B2GP-PLYP-D3(BJ)//ωB97X-D3(BJ) gives gaseous CuCl(NCMe) (name: (acetonitrile)chlorocopper) (remark: not checked against measurements) a vertical electron detachment energy of the rearranged anion of 2.45 eV.